Simulation summary

| compound | space group | case | theory | remark | result | experiment |
|---|---|---|---|---|---|---|
| In4Ga3AlAs8 | P-4m2 | -1.5% uniaxial strain along [110] | r2SCAN | - | average volume per atom 25.4 Å³ per atom | - |
| HfSnSi₂O₈ | I4̄m2 | - | LAK | - | conduction-band effective mass 0.45 mₑ | - |
| Sc₂SeTe₂ | R3̄m | +2.4% biaxial strain in the (0001) plane, other dimensions held | HSE06 | - | theoretical direct band gap 1.842 eV | - |
| BaCaPb | Pnma | - | r2SCAN | - | theoretical electronic band gap 0.51 eV | - |
| beta-Mn2V2O7 | C2/m | -1.6% biaxial strain in the (001) plane | r2SCAN | - | lowest Γ-point phonon frequency excluding acoustic modes (imaginary reported as negative) 106.6 1/cm | - |
| intermetallic SrPd₆Bi | Cmmm | on the lattice of CaPd6Bi | r2SCAN | - | average DOS within approximately ±0.4 eV of the Fermi level 0.382 states/eV per atom | - |
| intermetallic ReNi₇ | P6̄m2 | - | LDA | - | average volume per atom 10.5 Å³ per atom | - |
| C₈H₆Se₂ | P2₁/c | at 3 GPa | LDA | - | hole effective mass (harmonic mean over directions) 1.429 mₑ | - |
| intermetallic YbPd₂Pt | P4/mmm | +0.8% biaxial strain in the (001) plane | LDA+SOC | - | average Fermi velocity 0.657 10⁵ m/s; elastic strain energy 1.193 meV per atom; average in-plane stress (tensile positive) 1.594 GPa | - |
| intermetallic HfPd₆Ag | Cmmm | Cmmm order | PET-OMat-S (machine-learned potential) | - | isotropic aggregate V_S 2.110 km s⁻¹; Debye temperature derived from elastic moduli 279.9 K | - |
| UV2 | P6/mmm | - | MS-PBEl | - | heat of formation 0.52 eV atom⁻¹ | - |
| Cd₂InSbO₆ | R3 | +2.25% uniaxial strain along [0001], other dimensions held | r2SCAN | - | conduction-band effective mass 0.18 mₑ | - |
| ScTi2Cr3 | P4/mmm | +1.2% biaxial strain in the (001) plane | PBEsol | doubtful | average DOS within approximately ±0.4 eV of the Fermi level 1.269 states/eV per atom; largest single-site spin moment (m_max) 2.499 μ_B; elastic strain energy 2.527 meV per atom; average in-plane stress (tensile positive) 2.534 GPa | - |
| intermetallic Nb₂Au₄Cd₃ | P3̄m1 | - | LDA | doubtful: it includes the strain energy of another functional's geometry | heat of formation -0.01 eV atom⁻¹ | - |
| intermetallic TaNb₇ | Immm | on the lattice of TaMo7 | HISS | - | average DOS within approximately ±0.2 eV of the Fermi level 1.050 states/eV per atom | - |
| InB₆N₄P₃ | Imm2 | - | r2SCAN | - | average volume per atom 9.5 Å³ per atom | - |
| zircon-type gadolinium vanadate | - | +0.75% biaxial strain in the (100) plane | HSE06 | - | largest single-site spin moment (m_max) 6.844 μ_B | - |
| intermetallic Nb₂Ti₄Mo₃ | P3̄m1 | - | r2SCAN | - | average DOS within approximately ±0.2 eV of the Fermi level 1.392 states/eV per atom | - |
| intermetallic Ta₄Pd | Fmmm | - | r2SCAN | - | average DOS within approximately ±0.2 eV of the Fermi level 0.987 states/eV per atom | - |
| CTe2 | P42/mnm | at 4 GPa | r²SCAN+D3(BJ) | - | average volume per atom 28.0 Å³ per atom | - |
| Pb₂Mg₆Se₄Te₃S | Fmm2 | -3% biaxial strain in the (001) plane, other dimensions held | HSE06 | - | theoretical electronic band gap 1.77 eV | - |
| Zr2B3 | Cmcm | - | PET-MAD-S 1.6 (machine-learned potential) | - | heat of formation -0.98 eV atom⁻¹ | - |
| LaGaAsBi | C2221 | - | r2SCAN | - | average DOS within approximately ±0.2 eV of the Fermi level 0.076 states/eV per atom | - |
| intermetallic Ni₃Sn₄ | C2/m | -3.6% uniaxial strain along [100], other dimensions held | SG4 | - | theoretical electronic band gap 0.00 eV | unstrained Ni3Sn4 (C2/m): band gap = 0 eV (metallic, no gap) |
| copper selenide (Cu₂Se₃) | R3̄m | on the lattice of Cu2Te3 | LDA | - | average DOS within approximately ±0.2 eV of the Fermi level 0.575 states/eV per atom | - |
| NiSeBr | C2/m | on the lattice of PdSeBr | HLE16 | doubtful: the gap is so narrow that the bands may be inverted | conduction-band effective mass 1.09 mₑ | - |
| Sn2Te3 | R-3m | +2.4% biaxial strain in the (0001) plane | rev-vdW-DF2 | - | average DOS within approximately ±0.2 eV of the Fermi level 0.567 states/eV per atom; average in-plane stress (tensile positive) 0.630 GPa | - |
| Bi₄STe₅ | Cm | +0.75% shear strain between [010] and [001] | HSE06+D3(BJ) | - | theoretical electronic band gap 0.89 eV | - |
| C₂₂H₁₄N₂ | P2₁/c | - | PET-MAD-S 1.6+D3(BJ) (machine-learned potential) | - | lowest Γ-point phonon frequency excluding acoustic modes (imaginary reported as negative) 35.32 1/cm | - |
| Nb2Co4Pt3 | P-3m1 | - | LDA | doubtful | heat of formation -0.21 eV atom⁻¹ | - |
| platinum nickel boride (PtNi₇B₄) | Cmm2 | - | r2SCAN | - | heat of formation -0.24 eV atom⁻¹ | - |
| C₉H₃F₂NO₂S | C2/c | - | HSE12 | - | theoretical direct band gap 4.139 eV | - |